Zn on Si's site near the interface of amorphous SiO2 on amorphous InGaZnO4 (model 2), 1.6 Å into the amorphous SiO2 from interface 2, at a site bonded to 4 O; HSE06 (remark: one site in one model; this method missed its lab check); 17O isotropic hyperfine interaction at the main spin-bearing atom, charge state -1 -52.9 MHz